DFT results

## thermal Mo ALD on Mo(111) with Mo((CH3)3CN)2(N(CH3)2)2 as the precursor and then NH3 as the co-reactant, doses: 10 Pa for 2 s then 100 Pa for 10 s, with 5 s purges
a mean-field microkinetic model on optB88-vdW//rev-vdW-DF2 (worse than guessing on published processes) results
remark: this model missed its lab check; the model has no sink for the precursor's carbon, so any that stays limits growth; saturation is unsure, as dense layers rebuild the surface; no growth of Mo, with solid C favoured; that may be false, as this functional puts deposition too far uphill
net Mo GPC at 100 °C: 0.00 atoms/nm²
net Mo GPC at 200 °C: 0.00 atoms/nm²

## CHC adlayer on the Co(0001) surface, in-plane cell area 0.85 nm²
optB88-vdW//rev-vdW-DF2 results
remark: not checked against measurements
mean reaction energy per adsorbate for forming the adlayer from CH4(g) and H2(g), at 8.2 nm⁻²: 3.07 eV

## antipolar Pbca HfO2 (001) slab in vacuum (6 cation layers), indexed with a = 10.0 Å, b = 5.2 Å, c = 5.0 Å, coverage of 2 H2O per 52 Å² on each surface
r2SCAN+rVV10 results
remark: not checked against measurements
surface stress fxx (x along the 5.21 Å cell edge, tensile > 0): 0.03 N/m
surface stress perpendicular to the 5.21 Å cell edge (tensile positive): 0.97 N/m
magnitude of the surface shear stress along the 5.21 Å cell edge: 0.01 N/m

## an isolated pair of neutral Si and In atoms, lowest electronic state found, relative to the separate atoms
scalar-relativistic MP2 results
remark: not checked against measurements
potential energy of interaction with the atoms 0.6 Å apart: 745.5 eV
potential energy of interaction with the atoms 0.7 Å apart: 460.7 eV
potential energy of interaction with the atoms 0.8 Å apart: 284.2 eV
potential energy of interaction with the atoms 0.9 Å apart: 174.0 eV
potential energy of interaction with the atoms 1 Å apart: 108.4 eV
potential energy of interaction with the atoms 1.1 Å apart: 69.26 eV

## CH2NH bound to the Si-terminated (210) face of TiSi (unit cell with b < c < a)
r2SCAN+rVV10//rev-vdW-DF2 results
remark: the same calculation in rev-vdW-DF2 missed its lab check on binding energies
ΔG_ads (harmonic approximation, 200 °C, 10 Pa): -0.42 eV
ΔG_ads (harmonic approximation, 300 °C, 10 Pa): -0.14 eV
ΔG_ads (harmonic approximation, 400 °C, 10 Pa): 0.13 eV

## beta-Si3N4 [P6_3/m], Ge at the Si position neighboring a Si monovacancy, charge -1, spin 1/2, about C1 symmetry, nucleus: N with 3 Si at 1.73 to 1.75 Å, 2.84 Å from the atom with the most spin
r2SCAN on HSE06 geometries results
quadrupolar coupling constant CQ for nitrogen-14: -1.88 MHz
net unpaired spin inside the atomic Voronoi polyhedron: 0.025 electrons

## the reaction CH3N(CH3)CH2CH2NCH3* → CH3NCH2CHN(CH3)CH3* + H* on Ni/Si-terminated NiSi(111)
rev-vdW-DF2 results
remark: this method missed its lab check
ETS − EIS, with the adsorbed reactant as initial state: 1.26 eV

## wurtzite AlN with In on 12.5% of the cation sites and Gd on 12.5% of the cation sites, stress-free, one quasi-random Al36In6Gd6N48 cell, single domain
r2SCAN+rVV10 results
clamped-ion piezoelectric coefficient e33: -0.57 C/m²
e33 (internal-strain contribution): 2.15 C/m²
C33 (clamped-ion): 402 GPa

## amorphous Ta2O5 surface with an OH density of 4.7 nm⁻², butanethiol adsorbed, A = 1.27 nm² per cell
transition-state theory on HSE06-D3(BJ)//r2SCAN+rVV10 results
remark: not checked against measurements; one patch of a glass that a learned potential made; the slab has a lower form
Arrhenius activation energy Ea,des for desorption of the intact molecule, T = 250 °C: 1.26 eV
log10 of the rate coefficient for molecular desorption in s⁻¹ at 150 °C: 3.2
log10 of the rate coefficient for molecular desorption in s⁻¹ at 250 °C: 6.1
log10 of the rate coefficient for molecular desorption in s⁻¹ at 350 °C: 8.0
log10 of the rate coefficient for molecular desorption in s⁻¹ at 450 °C: 9.4

## bare TiO2 anatase (101) surface, O atom (in C5HF6O2; bonded to C, and to Ti of the surface; one of 2 alike) of reacted hexafluoroacetylacetone (enol) (split into C5HF6O2 (on Ti) and H (on O)), adsorption density 0.86 nm⁻²
HSE06 ΔSCF on r2SCAN+rVV10 geometries results
remark: not checked against measurements; other products may be lower
core-level O 1s binding-energy shift (relative to O bonded to C in gaseous Hhfac): -1.57 eV

## gaseous Mo(CO)3(PF3), name: tricarbonyl(trifluorophosphine)molybdenum
binary-encounter-Bethe (BEB) theory on Hartree-Fock orbitals with an ωB97M-V threshold results
remark: not checked against measurements; Hartree-Fock's electronic state may differ from DFT's
maximum total electron-impact ionization cross section: 18.1 Å²
peak position of the electron-impact ionization cross section: 94 eV

## N adatoms on the Si-terminated (011) surface of PtSi (axes b < a < c), in-plane cell area 1.58 nm²
r2SCAN+rVV10//rev-vdW-DF2 results
remark: not checked against measurements; the surface itself rearranges; at best metastable in rev-vdW-DF2; lies above a mixture of thinner and denser layers in rev-vdW-DF2; may be far too high, as forms that rebuild the surface were set aside
adlayer formation energy per adsorbate at 2.5/nm², with gas-phase N2 as the reference state: 0.47 eV
adlayer formation energy per adsorbate at 5.1/nm², with gas-phase N2 as the reference state: 0.55 eV
adlayer formation energy per adsorbate at 6.3/nm², with gas-phase N2 as the reference state: 0.52 eV
adlayer formation energy per adsorbate at 7.6/nm², with gas-phase N2 as the reference state: 0.54 eV

## RuHF4 adsorbed on the (100) facet of RuAl with Al as the terminating layer
rev-vdW-DF2 results
Bader charge on the adsorbate (net): -2.90 e
ΔΦ upon adsorption (1 adsorbate per 1.07 nm²): 1.51 eV
highest harmonic vibrational frequency of the adsorbate: 1940 cm-1

## RuSi [Pm-3m], interstitial F atom, p(HF) = p(H2) = 1 bar, assuming no compound formation
RPBE on rescaled r2SCAN geometries results
remark: not checked against measurements
common logarithm of the equilibrium F-to-host atom ratio in solid solution at 100 °C: -76.2
common logarithm of the equilibrium F-to-host atom ratio in solid solution at 400 °C: -44.2
common logarithm of the equilibrium F-to-host atom ratio in solid solution at 800 °C: -29.3

## Os2Al3 [I4/mmm], Cl at the Al position, Al site with multiplicity 2 and Wyckoff letter a
RPBE + defect scattering theory results
remark: not checked against measurements
orientationally averaged specific residual resistivity (dilute limit): 42.3 μΩ cm per at.%

## Rh2P [Fm-3m], DFT-r2SCAN optimised crystal structure
LAK results
vF (Fermi-surface average): 9.17 ×10⁵ m/s